We ran rev-vdW-DF2 on r²SCAN+rVV10 geometries on the reaction As-Se + H2 → As-H + H-Se of one molecule with one As-Se bond in glassy As₂Se₃ (site-averaged over 3 representative bonds) (remark: barely checked against measurements; a learned potential made the glass; probably about 0.2 eV too low, to judge by coupled cluster on molecules; many such bonds gave no path; at some sites the attacked bond doesn't fully break) and found that its TS energy (relative to the isolated molecule and bare glass) is 1.53 eV and its barrier to reaction from the molecule's energetically most favourable state beside the bond is 1.12 eV. When the exchange reaction SiH₂ClCH₃(g) + Al(CH₃)₃(g) → SiH₂(CH₃)₂(g) + Al(CH₃)₂Cl(g) is calculated with ωB97X-D3(BJ), the entropy of activation at 298 K with respect to the free reactants (singlet channel, 1 bar standard state) is -190.1 J/(mol K) and the zero-point vibrational energy contribution to the enthalpy of activation from separated reactants along the singlet path is 8.9 kJ mol⁻¹. When a C atom (bonded to 3 H and C) of intact adsorbed EtCOOH on fluorinated m-HfO₂(1̄11) slab with 18.3 F atoms per nm² of surface (θ = 0.76 nm⁻²) is calculated with HSE06 ΔSCF on r²SCAN+rVV10 geometries (remark: its lab check passed, but had no case like this; the surface is metastable, as it has a lower form; a bond of the surface opens), the C 1s core ionization energy (relative to the vacuum level of the surface with no adsorbate, calibrated using one experimental peak) is 291.03 eV. We ran PBEsol on r²SCAN geometries on Au migration by the vacancy mechanism in RuTi (Pm-3m) (on Ti's site, paired with a vacancy of Ti) (remark: not checked against measurements; an upper bound; activation energies built on it missed their lab check) and found that its migration energy for three-dimensional diffusion is 2.65 eV and its highest saddle-point energy for solute jumps, relative to the most stable solute–vacancy pair is 2.65 eV. We ran harmonic transition-state theory on r²SCAN+rVV10//rev-vdW-DF2 on breakdown of Al(CH₃)₃* into Al(CH₃)₂* and CH₃* on an Ru(0001) surface carrying a preadsorbed O layer of 9.8 atoms per nm² (supercell area of 1.02 nm²) (remark: the same calculation in rev-vdW-DF2 missed its lab check on clean surfaces' barriers; any barrier to entering the layer is left out; no saddle, as the path falls straight to the products; may be too fast, as any rise to the separated fragments isn't counted) and found that its log10 of the reactive uptake coefficient at 300 °C, excluding site blocking by the layer is 0.0. When a Zn atom (bonded to 4 O; 3.49 Å from the defect) at interstitial H (charge -1; as H on metal; nearest metals Zn at 1.7 Å, Zn at 1.7 Å, Zn at 2.6 Å, Zn at 2.7 Å and Zn at 2.9 Å) in amorphous ternary oxide containing indium and zinc in a mole ratio of 1 to 2 is calculated with DFT (r2SCAN) (remark: not checked against measurements; a learned potential made the glass; usually not the lowest form at this charge; includes a lasting rearrangement of the glass; without the cell's charged background, about 0.2 eV higher per unit of positive charge; with the core hole its sign may differ), the initial-state Zn 1s core-level shift (CLS) from the mean Zn binding energy in the defect-free film is -0.11 eV and the initial-state Zn 1s core-level shift (CLS) from the same atom's binding energy in the pristine structure is 0.05 eV. When cubic CdTe (F4̄3m) (biaxial tension, ε_xx = ε_yy, σ_zz = 0, z ⊥ (110)) is calculated with DFT (r2SCAN), the length of the most stretched Cd–Te bond at 10% biaxial strain is 3.052 Å. We ran DFT (PBEsol) on Zn at the grain boundary of a Σ13 (510)[001] symmetric tilt bicrystal of bcc Mo (1.32 solutes per nm² of boundary) (remark: the same calculation in r2SCAN missed its lab check) and found that its E_seg at the most stable site (reference: most stable site in bulk Mo, negative = bound) is -0.57 eV. We ran rev-vdW-DF2 on the band of the rock of CH3 bonded to N (mixed with the antisymmetric Hf-N stretch of N bonded to two C and Hf; the 4th highest in wavenumber of 4 such; 3 modes per cell) at the reacting site after the step C-H* + Hf(NMe2)4 → C-Hf(NMe2)3* + HNMe2 on diamond(111) with 1 ML of H (one on each surface C atom) (0.9 nm² surface cell) (remark: the product may have lower forms) and found that its harmonic vibrational frequency (intensity-weighted average) is 523 cm^-1. We ran DLPNO-CCSD(T)/CBS//B3LYP-D4 plus ωB97M-V/SMD solvation on SiH₃-H with its Si-H bond oxidized by H₂O₂ and F⁻ in aqueous solution (multi-step oxidation pathway, 3 extra explicit waters, 1 mol L⁻¹ pre-associated etchant) (remark: this method missed its lab check) and found that its Gibbs free energy barrier at 25 °C (largest rise from the reactants or any preceding minimum) is 117.8 kJ mol⁻¹ and its decadic logarithm of the Eyring–Polanyi rate per bond in s⁻¹ at 25 °C with the pre-formed etchant complex at 1 mol dm⁻³ is -7.8. When tetragonal (P4mm) BaTiO₃(001) sandwiched between short-circuited Pt(001) electrodes (N = 17 cation planes, BaO-terminated, fcc Pt with the film's in-plane lattice constant, sharp-interface single-domain model, Sr on all terminal cation sites of the top interface, P oriented from the bottom interface toward the top) is calculated with LDA on r²SCAN+rVV10 geometries (remark: the same calculation in HSE06 missed its lab check), the φ_Bn at the interface where P points from the electrode into the film is 0.50 eV, the electron barrier Φ_e at the interface with positive bound polarization charge is 0.33 eV, the φ_Bp at the interface where P points from the electrode into the film is 1.27 eV and the hole Schottky barrier height with polarization pointing toward the interface is 1.44 eV. We ran r²SCAN+rVV10 on the reaction Ta-N + HCl → Ta-Cl + H-N of one molecule with one Ta-N bond in glassy Ta₃N₅ (for one 2.06 Å bond chosen as representative, with 5 N around the Ta under attack and 4 Ta around the leaving N, at 100°, 112° and 134° to the bond) (remark: a learned potential made the glass) and found that its calculated zone-center band gap of the bare supercell before adding the molecule is 1.72 eV. We ran r²SCAN on HSE06 geometries on Ca_Al–Cl_O in α-Al₂O₃ (charge +1, spin 1/2, about C1 symmetry, nucleus: O with 3 Al at 1.85 to 1.94 Å, 1 Ca at 2.09 Å and 1 O at 2.09 Å, 2.09 Å from the atom with the most spin) and found that its eQV_zz/h at the ¹⁷O nucleus is -5.52 MHz and its net spin within the atom's Voronoi cell is 0.386 electrons. We ran LAK ΔSCF on r²SCAN geometries on an O atom (neighbours Ga at 1.91 Å (which has 5 O), Ga at 1.92 Å (4 O), Ga at 1.96 Å (4 O); 2.16 Å from the defect) at an O vacancy (charge +2; the missing O was bonded to 3 Ga; nearest metals Ga at 1.9 Å, Ga at 2.4 Å, Ga at 2.7 Å, Ga at 3.0 Å and Ga at 3.2 Å) in non-crystalline Ga₂O₃ (remark: not checked against measurements; a learned potential made the glass; without the cell's charged background, about 0.2 eV higher per unit of positive charge) and found that its core-electron binding energy shift ΔCEBE of O 1s from the O mean in the defect-free film is 0.71 eV. We ran DFT (r2SCAN) on an O atom (bonded to 3 In and 1 Zn; 3.92 Å from the defect) at interstitial H (charge -1; as a hydroxyl; nearest metals In at 2.6 Å, In at 2.6 Å, In at 2.6 Å, Ga at 2.7 Å and Zn at 2.9 Å) in amorphous In-Ga-Zn oxide (In:Ga:Zn = 5:1:6) (remark: such values missed their lab check; a learned potential made the glass; it may ionize in a larger cell; metals trap two of the electrons, and in HSE06 such forms are almost never as stable as charge +1; includes a lasting rearrangement of the glass) and found that its ¹⁷O QCC (C_Q) is 2.82 MHz and its electric-field-gradient (EFG) asymmetry η is 0.58. We ran LAK on r²SCAN geometries on a Ga atom (bonded to 4 O; 3.24 Å from the defect) at interstitial H (charge -1; as H on metal; nearest metals Ga at 1.5 Å, Ga at 2.7 Å, Ga at 2.8 Å, Ga at 3.2 Å and Zn at 3.4 Å) in amorphous ternary oxide containing gallium and zinc in a mole ratio of 5 to 1 (remark: such values missed their lab check; a learned potential made the glass; usually not the lowest form at this charge) and found that its C_Q(⁷¹Ga) is -15.3 MHz. We ran hybrid DFT (HSE06) on a Cl_P center in cubic Al₃GaP₄ (P4̄3m) (ordered alloy) (remark: a less sure level; may be too deep; a charge may not be stable) and found that its (+/2+) double donor level above the valence band is 1.73 eV, its (+/2+) double donor level below the conduction band is 0.58 eV, its (0/+) donor level above the valence band is 1.93 eV and its donor ionization energy (0/+) is 0.37 eV. We ran DFT (r2SCAN) on a threefold-coordinated Ga atom with one dangling bond and three N neighbours, near the interface between SiO₂ and the polar faces of Al₀.₂₅Ga₀.₇₅N (0.6 Å into the Al0.25Ga0.75N from interface 1, the metal face, (0001), of Al0.25Ga0.75N against SiO2, total charge 0, reaction: among the atoms of Ga-H + HF, a step that breaks Ga-H and F-H and forms Al-F and H-H) (remark: one path at one site in one model; an end point may not be fully relaxed; not checked against measurements) and found that its final-state energy relative to the isolated neutral passivated site and gas-phase HF is -1.28 eV. When an O atom (bonded to 1 In and 2 Ga; 2.96 Å from the defect) at an O vacancy holding one H (charge +1; as H on metal; the missing O was bonded to 1 In and 2 Ga; nearest metals Ga at 1.7 Å, In at 2.7 Å, Ga at 2.9 Å, Ga at 3.0 Å and Zn at 3.1 Å) in amorphous In-Ga-Zn-O (In:Ga:Zn = 1:2:1) is calculated with HSE06 on r²SCAN geometries (remark: such values missed their lab check; a learned potential made the glass), the ¹⁷O QCC (C_Q) is 5.98 MHz. When Cp adsorbed on Ni/Si-terminated NiSi(111) precovered with 10.4 O per nm² (supercell area of 1.16 nm²) is calculated with rev-vdW-DF2 (remark: the layer has a lower arrangement that the search missed; the search may have missed a lower arrangement of the layer; may include a further rebuilding of the surface), the nearest-neighbour C_ads–Si_surf distance is 1.92 Å and the longest C–C bond in the adsorbed species is 1.55 Å. We ran TASK on r²SCAN+rVV10 geometries on O-doped 2H-MoS₂ (P63/mmc, 6.25% of S sites substituted, 2.3×10²¹ cm⁻³) (periodically doped bulk layered solid, neutral dopants, cell held at the pristine r2SCAN+rVV10 size and shape, no spin-orbit interaction) (remark: not checked against measurements) and found that its root-mean-square matrix element for electron scattering by dopants, multiplied by the cell volume, at wavevector transfer 1.14 Å⁻¹ and 0.02 eV from the band edge is 15 eV Å³. We ran HISS on oxygen vacancy (V_O) close to the interface between amorphous ZrO₂ and amorphous SiO₂ (d = 4.1 Å from interface 2 into a-SiO₂, local coordination 2 × Si, E_F = E_V (a-ZrO₂), μ ref. O₂ molecule) (remark: one site in one model; not converged with the cell's size; not checked against measurements) and found that its E^f (q = +2) is 0.51 eV. When calcium and titanium co-doped AlN, hexagonal BN-like polymorph with planarity enforced, 16.7% and 16.7% of cation sites respectively (on a wurtzite-phase (0001) template at -2% epitaxial strain, single quasirandom Al₃₂Ca₈Ti₈N₄₈ supercell) is calculated with DFT (PBEsol) (remark: not checked against measurements), the a-axis lattice parameter is 3.190 Å and the c-axis lattice parameter is 4.602 Å. We ran HSE06-D3(BJ)//r²SCAN+rVV10 on the reaction OH* + H* → H2O(g) (recombinative desorption) at two neighbouring top atoms (Al-OH and Al-H) on H-terminated AlN(0001) apart from the reaction site (three out of four top-layer atoms carry H, 1.00 nm² simulation cell) (remark: not checked against measurements) and found that its energy of reaction to the separated products is 4.01 eV, its reaction energy to the adsorbed products, before desorption is 2.09 eV and its E_des (product) is 1.92 eV.